ordered Ga₁.₅Al₁.₅N₂P (P3m1) by DFT (LDA) => D(E) averaged from about 0.4 eV below to about 0.4 eV above EF 0.062 states/eV per atom
Mo2InGaO8 (Imm2) by WC => D(E) averaged from about 0.4 eV below to about 0.4 eV above EF 0.367 states/eV per atom, spin polarization near EF 37.96 %, maximum atom-resolved spin moment 1.008 Bohr magnetons
NbSTe (Cm), under 1.5 GPa by rev-vdW-DF2 (remark: doubtful: the average over energy may be far from the value at the Fermi level itself, and can even change the other way) => D(E) averaged from about 0.4 eV below to about 0.4 eV above EF 0.701 states/eV per atom
ordered PtSSe₀.₅Te₀.₅ (P2₁/m) by AM05 => D(E) averaged from about 0.4 eV below to about 0.4 eV above EF 0.278 states/eV per atom
Ti₂CrIr₂CuGa₂ (P4̄m2), P4̄m2 chemical order, 100% hetero-pairs by DFT (r2SCAN) => D(E) averaged from about 0.4 eV below to about 0.4 eV above EF 0.456 states/eV per atom, spin polarization near EF -7.50 %, maximum atom-resolved spin moment 2.591 Bohr magnetons
BeCu₂SiSe₄ (Amm2) by DFT (PBEsol) (remark: doubtful: it relaxed to a cell whose proportions differ from the given one's by over 8%) => D(E) averaged from about 0.4 eV below to about 0.4 eV above EF 0.195 states/eV per atom, energy relative to the I4̄2m ordering 36.08 meV per atom
MnRh₂Pb₄ (P4/mmm) by DFT (r2SCAN) (remark: not the ground state) => D(E) averaged from about 0.4 eV below to about 0.4 eV above EF 0.599 states/eV per atom, maximum atom-resolved spin moment 4.283 Bohr magnetons
TiSn3SSe7 (Pm), -2.4% biaxial strain in the (001) plane, other dimensions held by DFT (LDA) => D(E) averaged from about 0.4 eV below to about 0.4 eV above EF 0.296 states/eV per atom
Cu₄Rh₂NiAl₇ (C2/m) by DFT (PBEsol) => D(E) averaged from about 0.4 eV below to about 0.4 eV above EF 0.269 states/eV per atom, Voigt–Reuss–Hill shear modulus 66.41 GPa, VRH Young's modulus 175.0 GPa, Voigt-Reuss-Hill Poisson ratio ν_VRH 0.318, longitudinal sound speed in the polycrystalline material 6.161 km s⁻¹, transverse sound velocity vt of the polycrystalline aggregate 3.183 km s⁻¹
Sc₂BiSb (P6₃/mmc) by DFT (PBEsol) => D(E) averaged from about 0.4 eV below to about 0.4 eV above EF 0.306 states/eV per atom, E_rel (reference: P3m1 ordering, 25% unlike pairs) -5.846 meV per atom
Nb₁₅V (Cmmm), under +2.25% shear between [001] and [100] by DFT (r2SCAN) => D(E) averaged from about 0.4 eV below to about 0.4 eV above EF 1.384 states/eV per atom, shearing stress 0.355 GPa
Sc2HfZr3Zn6 (I4mm), +1% biaxial strain in the (001) plane by HISS => D(E) averaged from about 0.4 eV below to about 0.4 eV above EF 0.470 states/eV per atom